Calculations on InPdY4 in F-43m with r2SCAN meta-GGA yield a mean Bader atomic volume of yttrium of 21.8 Å^3, a mean Bader atomic volume of palladium of 36.5 Å^3 and a mean Bader atomic volume of indium of 38.4 Å^3.
Calculations on AgAu4Ga3Sr2 in P-4m2 with r2SCAN meta-GGA yield a mean Bader atomic volume of strontium of 19.1 Å^3, a mean Bader atomic volume of silver of 20.8 Å^3, a mean Bader atomic volume of gold of 26.9 Å^3 and a mean Bader atomic volume of gallium of 17.2 Å^3.
Calculations on Fe5Ga3Ge2 in Cmcm with r2SCAN meta-GGA yield a mean Bader atomic volume of iron of 11.8 Å^3, a mean Bader atomic volume of gallium of 15.4 Å^3 and a mean Bader atomic volume of germanium of 16.2 Å^3.
With r²SCAN+rVV10, we obtain for C10H8FeN4O2 in P-1 a mean Bader atomic volume of iron of 11.9 Å^3, a mean Bader atomic volume of carbon of 10.5 Å^3, a mean Bader atomic volume of oxygen of 16.1 Å^3, a mean Bader atomic volume of nitrogen of 13.5 Å^3 and a mean Bader atomic volume of hydrogen of 6.2 Å^3.
With r²SCAN+rVV10, we obtain for BaCuSe2 in P4/nmm a mean Bader atomic volume of barium of 26.5 Å^3, a mean Bader atomic volume of copper of 13.0 Å^3 and a mean Bader atomic volume of selenium of 30.4 Å^3.
With r2SCAN meta-GGA, we obtain for RbK2Mg3H9 in R-3m a mean Bader atomic volume of rubidium of 25.8 Å^3, a mean Bader atomic volume of potassium of 21.5 Å^3, a mean Bader atomic volume of magnesium of 5.9 Å^3 and a mean Bader atomic volume of hydrogen of 14.4 Å^3.
Calculations on AuCl6Fr2Sb in Fm-3m with r²SCAN+rVV10 yield a mean Bader atomic volume of francium of 41.5 Å^3, a mean Bader atomic volume of gold of 20.9 Å^3, a mean Bader atomic volume of antimony of 18.5 Å^3 and a mean Bader atomic volume of chlorine of 29.9 Å^3.
With r2SCAN meta-GGA, we obtain for Ca4O10Ti3 in I4/mmm a mean Bader atomic volume of calcium of 12.1 Å^3, a mean Bader atomic volume of titanium of 6.4 Å^3 and a mean Bader atomic volume of oxygen of 13.3 Å^3.